Ag$_{2}$La$_{3}$Y in Pmc2$_{1}$ by DFT-r2SCAN → mean Bader charge (La) 0.94 e, mean Bader charge (Y) 1.19 e, mean Bader charge (Ag) -2.00 e
Fe$_{5}$Sn$_{7}$ in I4mm by DFT-r2SCAN → states at the Fermi level per eV per atom of its element (Fe 3d) 0.63, states at the Fermi level per eV per atom of its element (Sn 5s) 0.081, states at the Fermi level per eV per atom of its element (Sn 5p) 0.29
CmP$_{3}$O$_{9}$·3H$_{2}$O in P-6 by DFT-HSE06 → calculated band gap 7.06 eV
Br$_{6}$LiSnTl in P-31c by r2SCAN+rVV10 → mean Bader charge (Li) 0.91 e, mean Bader charge (Tl) 0.73 e, mean Bader charge (Sn) 1.80 e, mean Bader charge (Br) -0.57 e
PrPtGa in Pnma by DFT-r2SCAN → states at the Fermi level 0.54 per eV per atom
Ca$_{2}$GePt$_{4}$Sb$_{3}$ in P-4m2 by DFT-r2SCAN → states at Fermi level with spin-orbit coupling 0.49 per eV per atom
Br$_{2}$CeGdSi$_{2}$ in P3m1 by r2SCAN+rVV10 → site moments (Ce) -0.99 μB, site moments (Gd) 7.04 μB
BiO$_{6}$PbSb in P-31c by r2SCAN shifted to the HSE06 gap → calculated onset above band gap 0.46 eV, onset of direct absorption at 10 per μm 3.34 eV, direct absorption at 589 nm 0.00 per μm, efficiency of an ideal solar cell 0.5 μm thick by direct absorption 4.8 %
V5Cr4Ga in P4/mmm by DFT-r2SCAN → plasma frequency 3.26 eV, rms Fermi velocity 2.75 ×10⁵ m/s, resistivity times mean free path 14.6 ×10⁻¹⁶ Ω m², lowest plasma frequency 0.93 eV, highest plasma frequency 3.93 eV, resistivity times mean free path along best axis 10.2 ×10⁻¹⁶ Ω m²
Li$_{4}$Pu$_{3}$ScSe$_{8}$ in R-3m by r2SCAN shifted to the HSE06 gap → calculated onset above band gap 0.01 eV, onset of direct absorption at 10 per μm 2.48 eV, direct absorption at 589 nm 7.0 per μm, efficiency of an ideal solar cell 0.5 μm thick by direct absorption 25.3 %
MoSi$_{2}$Ta$_{2}$ in P4/mbm by DFT-r2SCAN → mean Bader charge (Ta) 1.02 e, mean Bader charge (Mo) 0.04 e, mean Bader charge (Si) -1.04 e
Ag$_{5}$Mg in Cmmm by DFT-r2SCAN → colour CIELAB (L*) 97, colour CIELAB (a*) -6, colour CIELAB (b*) 16, colour CIELAB (C*) 17